Calculated properties

DFT (PBEsol) predicts that rutile TiO2 with 2 B for Ti and 1 O vacancy in 16 formula units (lowest arrangement found, stress-free, space group P1, the ideal rutile cell's axes a ≤ b) (remark: not checked against measurements) has an a-axis lattice constant of 4.592 Å, a lattice constant b of 4.610 Å, a unit-cell dimension c of 2.918 Å, a V_cell/Z of 30.89 Å^3 and a largest absolute difference between a cell angle and 90° of 0.1 degrees. r2SCAN-D4//ωB97X-D3(BJ) predicts that the polar dissociation of an isolated FeI(CO)3 molecule to FeI(CO)2⁻ and CO⁺ by electron impact (remark: not checked against measurements; the double hybrid and the other functionals disagree; a ground state's spin is unsure) has a 0 K thermochemical limit for the reaction of 12.62 eV. spin-polarized r2SCAN+rVV10 on geometries relaxed without spin predicts that a shorted capacitor of tetragonal (P4mm) PbTiO3 (001) between SrO-ended SrRuO3(001) electrodes (17 cation planes thick, ending in TiO2, at -1% biaxial strain, cubic perovskite SrRuO3 strained to fit the film, abrupt single-domain model) (remark: the same calculation in r2SCAN+rVV10 missed its lab check; sensitive to spin; carriers spilled into the film in r2SCAN+rVV10, so barriers and fields reflect a pinned band edge, not the interface; includes any change in the interface's bonding) has a change in electron barrier height on polarisation reversal (pointing away from the electrode minus towards it) of 1.51 eV. ωB97M-V/C-PCM//B3LYP-D4 predicts that the Si–F bond-breaking reaction of SiH2(SiH3)–F, a cluster model for Si following halogen-based etching, with OH⁻(aq) (associative pathway, 3 additional explicit waters, etchant concentration 1 mol/L) (remark: this method missed its lab check; rough, as its top isn't a saddle) has an overall free-energy barrier ΔG‡ (25 °C, largest climb from the reactants or any earlier minimum) of 40.7 kJ/mol and a log₁₀(k_TST/s⁻¹) per bond (25 °C, [etchant] = 1 M) of 5.7. rev-vdW-DF2 predicts that C2H5* dissociation to CH3CH* + H* on the Ti5Si3(0001) surface exposing both Si and Ti (remark: this method missed its lab check; the program warned about an electronic state; the barrier may be too low, as DFT didn't follow the whole path) has an activation energy (Ea) relative to the adsorbed reactant state of 0.97 eV. scalar-relativistic PBE0 predicts that the isolated neutral N–Sr diatomic system (collision: head-on, energy: CM frame, electronic state: lowest found) (remark: not checked against measurements) has a classical turning point at 1000 eV of 0.4111 Å and a classical turning point at 3000 eV of 0.2633 Å. r2SCAN+rVV10 on rev-vdW-DF2 geometries predicts that an ordered monolayer of the silanetriol C12H28O3Si (O-H* + R-Si(OH)3 → O-Si(OH)2R* + H2O, R = dodecyl) on α-cristobalite SiO2(101) with 4.9 Q³ silanols per nm² (remark: this kind of calculation missed its lab check; the silanes aren't cross-linked) has a more stable of the coverages 2.45 and 4.9 by energy per molecule of 4.90 molecules/nm². B2GP-PLYP-D3(BJ)//ωB97X-D3(BJ) predicts that electron-impact ion-pair formation from gas-phase In(OAc) giving In⁺ + OAc⁻ (remark: not checked against measurements) has a 0 K thermochemical limit for the reaction of 6.96 eV. rev-vdW-DF2//r2SCAN+rVV10 predicts that the reaction AlMe2(OiPr) → AlMe(OiPr)* + Me* (AlMe2(OiPr) = isopropoxodimethylaluminium) at a full inhibitor layer of acetic acid (bound by AcOH → C2H3O2* + ½ H2; 7.4 per nm²) on W(110) (clean surface) (1.48 nm² of surface per supercell) (remark: not checked against measurements; from a constrained structure, not a true saddle; the inhibitors move aside, over an unknown barrier) has a transition-state level, with the zero of energy at the separated reactants of 5.67 eV, an activation energy from the adsorbed state of 6.93 eV and a ΔE‡ shift of the TS level by the inhibitor (inhibited − uninhibited, best site on each) of 8.22 eV. rev-vdW-DF2 gives a MoS2 multilayer with 3 layers ordered AbA, CaC, AbA from bottom to top (stacking read from the bottom up, capitals denote anions, perpendicular displacement field D/ε0, positive from bottom to top, ions clamped, steps taken as upper minus lower vacuum with the bare field's potential drop subtracted) (remark: not checked against measurements) a potential step ΔV under a vertical field of -2 V/nm of -3137.4 mV, a potential step ΔV under a vertical field of -1 V/nm of -1568.7 mV, a potential step ΔV under a vertical field of -0.4 V/nm of -627.5 mV, a potential step ΔV under a vertical field of 0 V/nm of 0.0 mV, a potential step ΔV under a vertical field of 0.4 V/nm of 627.5 mV and a potential step ΔV under a vertical field of 1 V/nm of 1568.6 mV. transition-state theory on optB88-vdW//r2SCAN+rVV10 predicts that the reaction MoCl5 → MoCl4* + Cl* at a full inhibitor layer of (dimethylamino)trimethylsilane (bound by SiMe3(NMe2) + H* → SiC3H9* + C2H7N; 3.9 per nm²), less one molecule per cell, on amorphous Ta2O5 surface with an OH density of 4.7 nm⁻² (surface cell area 1.27 nm², p = 10 Pa) (remark: not checked against measurements; a higher saddle may lie on the way; an unconfirmed saddle; one patch of a glass that a learned potential made; the slab has a lower form; with estimated vibrations) has a kB T² d ln k/dT for the reaction from the adsorbed state at 400 °C of 0.78 eV, a log10(k/s⁻¹) from the adsorbed state at 400 °C of 7.0 and a log10 of the site-normalized forward reaction rate in s⁻¹ at 400 °C, treating the reaction as irreversible of -1.5. r2SCAN+rVV10 gives Pt_2 cluster on graphene (lowest-lying isomer found, unreacted with the support) (remark: this method missed its lab check) an energy per atom to break the cluster up completely into isolated adatoms on the surface of 0.76 eV, an E_detach (one atom to an isolated adatom) of 1.52 eV, a per-atom energy with the bulk metal as zero of 3.61 eV and an average binding energy per atom of the supported cluster, free-atom reference (positive = bound) of 2.50 eV.